We ran GGA-PBEsol on Co4Rh (space group I4/m, no. 87) and found that its elastic constant C13 is 192.6 GPa, its elastic constant C33 is 313.5 GPa, its elastic constant C44 is 152.6 GPa, its largest spin moment on one atom is 1.758 μB, its Poisson's ratio (Hill average) is 0.303 and its longitudinal speed of sound in a polycrystal is 6.130 km/s.
We ran GGA-PBEsol on BeHgGeS4 (space group I-4, no. 82) and found that its elastic constant C13 is 41.32 GPa, its elastic constant C33 is 70.30 GPa, its elastic constant C44 is 36.73 GPa, its Poisson's ratio (Hill average) is 0.275, its longitudinal speed of sound in a polycrystal is 4.221 km/s and its transverse speed of sound in a polycrystal is 2.351 km/s.